First-principles data

The band of the rock of CH2 bonded to C and Si (mixed with the symmetric Si-O stretch of O bonded to C and Si; 2 modes per cell) at the reacting site after the step Si-H* + Si(nPr)(OMe)3 → Si-Si(nPr)(OMe)2* + MeOH on 2×1-reconstructed (100) face of silicon with one hydrogen atom chemisorbed on every dimer atom (cell area 1.2 nm²) was studied in r2SCAN+rVV10 (remark: the product may have lower forms), where its intensity-weighted band centre (harmonic) equals 700 cm^-1 and its harmonic band position after H → D exchange equals 605 cm^-1.
The band of the antisymmetric C-H stretch of CH3 bonded to C (5 modes per cell) at the reacting site before the step O-H* + O-Hf(NEtMe)3* → (O)2Hf(NEtMe)2* + HNEtMe (earlier: Hf(NEtMe)4 binds at O-H and loses NEtMe as HNEtMe) on a-SiO2 (4.1 OH/nm²) (cell area 1.5 nm²) was studied in r2SCAN+rVV10 (remark: such values missed their lab check in r2SCAN+rVV10; one small patch, and a learned potential made the glass), where its intensity-weighted band centre (harmonic) equals 3100 cm^-1, its Morse-estimated fundamental ν01 equals 2972 cm^-1 and its harmonic band position after H → D exchange equals 2295 cm^-1.